First-principles data

Within r2SCANh, trigonal Zn₄HgMg₇O₁₂ [P3m1] is found to have a computed band gap of 2.75 eV.
Within the study of doping limits (r2SCAN, against HSE06's band edges), tetragonal Ga₃Ru [P4₂/mnm] is found to have an n-type doping limit below the CBM of -0.58 eV and a p-type doping limit above the VBM of -0.50 eV.
Within RPBE, the (105) surface of tetragonal Pd₃Mn₂ [I4/mmm] is found to have a work function Φ of 4.47 eV.
Within r2SCAN, the (110) surface of TiAs2 [Pnnm] is found to have a work function Φ of 4.75 eV.
Within PBEsol, orthorhombic NiTaAs [Pnma] is found to have a net spin moment of 0.00 μB per atom.
Within PBEsol, monoclinic Ir₄Mg₇La₃ [C2/m] is found to have a ρ of 7.63 g/cm^3, an energy above the convex hull of competing phases of 41 meV atom⁻¹ and a total DOS at the Fermi energy of 0.42 per eV per atom.
triclinic SnHf₃Sr₄O₁₂ [P1̄] was studied in an optimally tuned hybrid with spin-orbit coupling, where its computed band gap equals 6.79 eV.
Ag40InSb7S32 [Cm] was studied in r2SCANh, where its net spin moment equals 0.00 μB per atom.